DFT results

4-atom Ru cluster adsorbed on Si(111) whose top Si atoms each carry one CH3, lowest total energy among the structures sampled, no cluster-surface reaction by r²SCAN+rVV10 (remark: this method missed its lab check; may include a change of the surface itself; an atom lies within the surface; includes the cost of raising sunken adatoms to the surface; rests on an intact structure that is metastable against reacting with the surface) → E_detach (one atom to an isolated adatom) -0.86 eV
AlH2(EtCp) adsorbed on Al-terminated RuAl(100) by r²SCAN+rVV10//rev-vdW-DF2 (remark: the same calculation in rev-vdW-DF2 missed its lab check on binding energies) → ΔG of adsorption at 200 °C and a pressure of 10 Pa, harmonic adsorbate model -1.36 eV, ΔG of adsorption at 300 °C and a pressure of 10 Pa, harmonic adsorbate model -1.06 eV, ΔG of adsorption at 400 °C and a pressure of 10 Pa, harmonic adsorbate model -0.76 eV